Computed values

| Crystal | System | Theory | Remark | ²H quadrupole coupling constant C_Q [MHz] | EFG asymmetry parameter η |
|---|---|---|---|---|---|
| amorphous InGaZnO4 | H atom (neighbours Zn at 1.63 Å (which has 3 O), Zn at 1.68 Å (4 O); nearest O at 2.54 and 2.59 Å) at interstitial H (charge -1; as H on metal; nearest metals Zn at 1.6 Å, Zn at 1.7 Å, In at 3.2 Å, In at 3.2 Å and Ga at 3.3 Å) | HSE06 on r2SCAN geometries | such values missed their lab check, which had only other elements; a learned potential made the glass; usually not the lowest form at this charge | 0.073 | 0.34 |